Within r²SCAN, Y$_{3}$AsP$_{2}$ [P-3m1] is found to have a number of electrons in occupied 4d states per Y atom of 1.9, a number of electrons in occupied 4s states per As atom of 1.5, a centroid of the occupied As 4s PDOS (E$_{F}$ = 0) of -10.23 eV, a number of electrons in occupied 4p states per As atom of 4.0, a centroid of the occupied As 4p PDOS (E$_{F}$ = 0) of -2.10 eV and a number of electrons in occupied 3p states per P atom of 4.0.